First-principles data

## rupture of the silicon–oxygen bond of the low-k organosilicate model compound Si(CH3)(OH)2-OSiH3 by the H2PO4⁻ anion in an aqueous medium, with 3 extra explicit water molecules and 1 M etchant, via an associative route
LC-ωPBE-D3(BJ)/SMD//B3LYP-D4 results
remark: this method missed its lab check; the change with temperature is unreliable
log10 of the Eyring rate constant per bond (s⁻¹) at 80 °C and 1 M etchant: 1.2
log10 of the Eyring rate constant per bond (s⁻¹) at 160 °C and 1 M etchant: 1.6

## reaction in which H2O2 oxidizes the Si-Si bond of the silicon model cluster SiHF2-SiH3 in water, 1 M etchant, +3 explicit H2O, multi-step oxidation
ωB97M-V/C-PCM//B3LYP-D4 results
remark: this method missed its lab check; the change with temperature is unreliable
log10 of the Eyring rate constant per bond (s⁻¹) at 80 °C and 1 M etchant: 0.9

## nucleophilic cleavage of the Si–Br bond in SiH2(SiH3)–Br (a cluster model for Si following a halogen etch) by the F⁻ anion in aqueous media, with 3 extra explicit water molecules and 1 M etchant, via an associative route
DLPNO-CCSD(T)/CBS//B3LYP-D4 plus ωB97M-V/SMD solvation results
remark: this method missed its lab check; the change with temperature is unreliable; rough, as its top isn't a saddle
log10 of the Eyring rate constant per bond (s⁻¹) at 80 °C and 1 M etchant: 6.5

## reaction of the silicon oxynitride model cluster Si(NHSiH3)(OSiH3)(OH)-NHSiH3 with aqueous HF2⁻ to break the Si–N bond, with 3 extra explicit water molecules and 1 M etchant, via an associative route
LC-ωPBE-D3(BJ)/SMD//B3LYP-D4 results
remark: this method missed its lab check; the change with temperature is unreliable; ωB97M-V's Si-N barriers are far below those from measured etch rates
log10 of the Eyring rate constant per bond (s⁻¹) at 80 °C and 1 M etchant: 3.7